Formula & System & Functional & Remark & Average ΔE$_{seg}$ per solute relative to the lowest-energy bulk site in TiSi$_{2}$ (negative values favor segregation) [eV] \\
\hline
O at the asymmetric 82° grain boundary (-1 3 -2)/(-1 0 1) in C54 TiSi2 & lowest arrangement found, 4.97 solute atoms per nm², with a the shortest axis and c the longest & DFT (r2SCAN) & not checked against measurements; the solute changed the boundary's structure; a lower structure may exist & -2.07 \\